Within r²SCAN+rVV10, C8H13NO6 in #4 is found to have an electron DOS effective mass of 19 mₑ, an effective density of states in the conduction band at room temperature of 2.1e+21 cm^-3, an energy offset of the second conduction band from the first of 0.00 eV, a hole mass of 26 mₑ, a m_h* (DOS) of 15 mₑ and a 300 K effective density of valence-band states N_V of 1.4e+21 cm^-3. Within r²SCAN+rVV10, Ba2 La1 Sr3 Te6 in #12 is found to have a centroid of the occupied Te 5s PDOS (E_F = 0) of -11.84 eV, a 5p-projected electron count per Te site in the occupied bands of 5.2 and a centroid of the occupied Te 5p PDOS (E_F = 0) of -3.48 eV. Al1 Au1 S2 in #15 was studied in r2SCAN meta-GGA, where its minimum gold–sulfur bond distance d_min equals 2.33 Å and its minimum aluminum–sulfur bond distance d_min equals 2.37 Å. BaSb2F12 in P-1 was studied in r²SCAN+rVV10, where its Bader volume averaged over Ba sites equals 22.9 Å³, its Bader volume averaged over Sb sites equals 8.2 Å³ and its Bader volume averaged over F sites equals 14.0 Å³.